With r2SCAN-D4//ωB97X-D3(BJ), we obtain for the gas-phase dissociative electron attachment e⁻ + GaH3(NMe3) → GaH3⁻ + NMe3 (remark: not checked against measurements) a thermochemical threshold energy at 0 K of 0.66 eV.

With B2GP-PLYP-D3(BJ)//ωB97X-D3(BJ), we obtain for the gas-phase dissociative electron attachment e⁻ + BMe2(NEtMe) → BMe(NEtMe) + CH3⁻ (remark: not checked against measurements) a thermochemical threshold energy at 0 K of 4.29 eV.

With PBE0-D3(BJ)//ωB97X-D3(BJ), we obtain for the gas-phase dissociative electron attachment e⁻ + SiFClBr → SiFBr⁻ + Cl (remark: not checked against measurements) a thermochemical threshold energy at 0 K of 1.87 eV.

With ωB97M-V//ωB97X-D3(BJ), we obtain for the gas-phase ion-pair formation e⁻ + Ta(O)H(OiPr)2 → TaO(OiPr)2⁺ + H⁻ + e⁻ (remark: not checked against measurements) a thermochemical threshold energy at 0 K of 9.78 eV.

With ωB97M-V//ωB97X-D3(BJ), we obtain for the gas-phase dissociative electron attachment e⁻ + TiCp(NH2)3 → TiCp(NH2)2⁻ + NH2 (remark: not checked against measurements) a thermochemical threshold energy at 0 K of 3.00 eV.

With PBE0-D3(BJ)//ωB97X-D3(BJ), we obtain for OH⁻ formation via the gas-phase ion-pair process Cu(OH) + e → OH⁻ + Cu⁺ + e (remark: not checked against measurements) a thermochemical threshold energy at 0 K of 9.33 eV.

Calculations on the gas-phase dissociative ionization e⁻ + AlMe2(OH2) → AlMe(OH2)⁺ + CH3 + 2 e⁻ with ωB97M-V//ωB97X-D3(BJ) (remark: not checked against measurements) yield a thermochemical threshold energy at 0 K of 8.57 eV.

Calculations on the Br⁻ + SeBr2⁺ ion-pair channel of gas-phase SeBr3 under electron impact with CCSD(T)//ωB97X-D3(BJ) (remark: not checked against measurements) yield a thermochemical threshold energy at 0 K of 6.30 eV.

With CCSD(T)//ωB97X-D3(BJ), we obtain for the Br⁻ + Ir(CO)2⁺ ion-pair channel of gas-phase IrBr(CO)2 under electron impact (remark: not checked against measurements; a ground state's spin is unsure) a thermochemical threshold energy at 0 K of 8.59 eV.

Calculations on SnH3⁺ formation from gas-phase SnH3F (e⁻ + SnH3F → SnH3⁺ + F + 2e⁻) with r2SCAN-D4//ωB97X-D3(BJ) (remark: not checked against measurements) yield a thermochemical threshold energy at 0 K of 12.71 eV.

With PBE0-D3(BJ)//ωB97X-D3(BJ), we obtain for the H⁻ + MnH⁺ ion-pair channel of gas-phase MnH2 under electron impact (remark: not checked against measurements) a thermochemical threshold energy at 0 K of 9.32 eV.

With r2SCAN-D4//ωB97X-D3(BJ), we obtain for the gas-phase dissociative electron attachment e⁻ + BMe2(NEtMe) → BMe2 + NEtMe⁻ (remark: not checked against measurements) a thermochemical threshold energy at 0 K of 4.34 eV.